First-principles data

We ran HSE06 on an interstitial H atom in fluoroperovskite CsCaF₃ and found that its (-/+) CTL above the VBM is 6.23 eV and its (-/+) CTL below the CBM is 3.01 eV.

When a F-on-Te substitution in HgGa₄Sb₄Te (R3m, rhombohedral) is calculated with r2SCAN+rVV10 with HSE06 band edges, the (-/+) CTL above the VBM is 0.16 eV and the (-/+) CTL below the CBM is 0.41 eV.

When a La-on-Ba substitution in BaMg₃(CO₃)₄ (R32, rhombohedral) is calculated with HSE06 (remark: further charges may be stable), the (-/+) CTL above the VBM is 5.12 eV, the (-/+) CTL below the CBM is 1.69 eV, the (2-/-) CTL above the VBM is 5.96 eV, the (2-/-) CTL below the CBM is 0.85 eV, the (3-/2-) CTL above the VBM is 6.21 eV and the (3-/2-) CTL below the CBM is 0.61 eV.

When a Cl-on-O substitution in RbH₂I₃O₉ (P1, triclinic) (1a (0.0, 0.58, 0.06)) is calculated with r2SCAN with HSE06 band edges, the (0/+) CTL above the VBM is 2.55 eV, the donor ionization energy (0/+) is 2.30 eV, the acceptor ionization energy (-/0) is 2.72 eV and the (-/0) CTL below the CBM is 2.13 eV.